Simulation summary

According to DFT (r2SCAN), hauerite (MnS$_{2}$) in Pa$\bar{3}$, #205 has a D$_{calc}$ of 3.56 g/cm^3, a decomposition energy (negative if stable) of 64 meV atom⁻¹ and a cohesive energy of 3.76 eV per atom. Experimentally, MnS2 (Pa-3) has a density of 3.46 g/cm³ (hauerite, specific gravity).
According to DFT (r2SCAN), CaLi$_{3}$SbO$_{5}$ in P$\bar{1}$, #2 has a D$_{calc}$ of 4.01 g/cm^3, a decomposition energy (negative if stable) of 26 meV atom⁻¹ and a cohesive energy of 4.57 eV per atom.
At the DFT (r2SCAN) level, Ti$_{2}$CaO$_{4}$ in Cmcm, #63 shows a D$_{calc}$ of 4.44 g/cm^3, a decomposition energy (negative if stable) of 32 meV atom⁻¹, a cohesive energy of 6.49 eV per atom and a DOS at E$_{F}$ of 0.39 per eV per atom.
At the DFT (r2SCAN) level, Cr2AlGe3 in C2 shows a D$_{calc}$ of 6.60 g/cm^3, a decomposition energy (negative if stable) of 155 meV atom⁻¹, a cohesive energy of 3.63 eV per atom and a DOS at E$_{F}$ of 0.30 per eV per atom.